r2SCAN+rVV10 predicts that CaSb2 (Cmcm) has a hyperbolic window width of 0.74 eV and an interband ε2 averaged over 800–2500 nm of 30.

r2SCAN+rVV10 predicts that C8H6AgN3O2 (P2_1/c) has an effective mass of electrons in the layer plane of 3.6 m_e, a density of states effective mass for electrons of 4.9 m_e, an effective density of states at the conduction band edge at room temperature of 2.7e+20 cm^-3, a CB1–CB2 separation of 0.00 eV, a hole effective mass of 11 m_e and an in-plane hole effective mass of 7.5 m_e.

DFT-r2SCAN predicts that La11Ni4Zn9 (Cmmm) has a magnetization of 0.012 T and a spin polarization at the Fermi level of 4 %.

DFT-r2SCAN gives Y2Ti2O7 (C2/m) an elastic constant C44 of 45.9 GPa, an elastic constant C55 of 53.2 GPa, an elastic constant C66 of 42.0 GPa, an elastic constant C15 of -0.2 GPa, an elastic constant C25 of 30.2 GPa and an elastic constant C35 of 1.5 GPa.

r2SCAN+rVV10 predicts that BaCoGa (P4/nmm) has a formation energy per atom of -0.1 eV per atom.

DFT-r2SCAN predicts that Ni4AuZn5 (P4/mmm) has a Ni-3d N(EF) per eV per Ni atom of 0.39, an Au-5d N(EF) per eV per Au atom of 0.099 and a Zn-3d N(EF) per eV per Zn atom of 0.008.

DFT-r2SCAN predicts that SrLaAgIn (F-43m) has a Sr-4d N(EF) per eV per Sr atom of 0.46, a La-5d N(EF) per eV per La atom of 0.88, a La-4f N(EF) per eV per La atom of 0.15, an Ag-4d N(EF) per eV per Ag atom of 0.074, an In-5s N(EF) per eV per In atom of 0.026 and an In-5p N(EF) per eV per In atom of 1.41.

DFT-r2SCAN gives GdSnGe (Cmcm) a hyperbolic window width of 0.00 eV and an interband ε2 averaged over 800–2500 nm of 28.